First-principles data

H on an interstitial site of the Al-terminated θ-CuAl$_2$(001) / N-terminated WC-type TaN(0001) coincidence interface, one solute per 1.08 nm² of interface, lattice-matched at 3:15 surface cells with a 15° twist, mismatch strain of 0.1% and -3.7% taken up by TaN by r2SCAN (remark: not checked against measurements; an idealized interface, with no sites tried inside the TaN; the fracture surfaces are metastable; the conductor would break within itself first) -> E$_{seg}$^FS, interstitial solute from bulk CuAl$_2$ to the TaN fracture surface (negative = bound) -1.64 eV